{"compound": "lead(II,IV) oxide", "space_group": "Pbam", "method": "DFT (r2SCAN)", "length of lattice vector a [angstrom]": 6.954, "lattice parameter b [angstrom]": 9.948, "c-axis length [angstrom]": 3.449}
{"compound": "ZrTaC2", "space_group": "P3m1", "system": "Hf substituting for Ta (site 2 of 3), 1 in 9", "method": "DFT (r2SCAN)", "remark": "doubtful", "substitution energy E_sub [eV]": -0.85}
{"compound": "Dion–Jacobson layered perovskite CsSr2Nb3O10", "method": "hybrid DFT (HSE06)", "calculated widest gap in the density of states around E_F [eV]": 2.889, "calculated gap between the highest occupied and lowest unoccupied levels [eV]": 2.889}
{"compound": "Au2Bi3", "space_group": "P63/mmc", "method": "MACE-MPA-0 (machine-learned potential)", "Hill shear modulus [GPa]": 10.26, "aggregate Young's modulus Y (VRH) [GPa]": 29.15, "second-order elastic constant C11 [GPa]": 74.36, "second-order elastic constant C12 [GPa]": 57.30, "second-order elastic constant C13 [GPa]": 55.78, "second-order elastic constant C33 [GPa]": 67.28}
{"compound": "HfCoSi", "space_group": "Pnma", "system": "cadmium-for-hafnium substitution, 1 in every 8 substituted", "method": "hybrid DFT (HSE06)", "density of states N(E) averaged over approximately E_F ± 0.4 eV [states/eV per atom]": 0.397}
{"compound": "zinc-blende MgSe", "space_group": "F-43m", "system": "Cr substituting for Mg, 6.25% Cr", "method": "Hartree-Fock", "net spin magnetic moment per cell [μB]": 4, "largest on-site spin moment [μB]": 3.788}
{"compound": "Ca2ZnCdAs2", "space_group": "P2/m", "method": "hybrid DFT (HSE06)", "calculated bandgap energy [eV]": 1.03}
{"compound": "HfZrSbAs", "space_group": "P-3m1", "system": "(11-20) surface plane, thickness t = 9.7 Å", "method": "hybrid DFT (HSE06)", "calculated bandgap energy [eV]": 0.00}